DFT results

| crystal | case | method | remark | quadrupole coupling C_Q of ¹⁷O [MHz] |
|---|---|---|---|---|
| amorphous In-Ga-Zn oxide (In:Ga:Zn = 2:3:1) | O atom (bonded to 2 Ga; 2.65 Å from the defect) at interstitial H (charge -1; as H on metal; nearest metals Ga at 1.6 Å, In at 2.0 Å, Zn at 3.0 Å, Ga at 3.1 Å and In at 3.5 Å) | LAK on r²SCAN geometries | such values missed their lab check; a learned potential made the glass; usually not the lowest form at this charge; includes a lasting rearrangement of the glass; the sign means little, as η is near 1 | 4.38 |
| InGaZnO₄ in the amorphous state | O atom (bonded to 2 In and 1 Ga; 2.79 Å from the defect) at an O vacancy holding one H (charge -1; as H on metal; the missing O was bonded to 2 Ga and 1 Zn; nearest metals Ga at 1.5 Å, Ga at 1.5 Å, Zn at 2.0 Å, Zn at 3.8 Å and In at 3.8 Å) | LAK on r²SCAN geometries | such values missed their lab check; a learned potential made the glass; metals trap two of the electrons, and in HSE06 such forms are almost never as stable as charge +1 | 4.05 |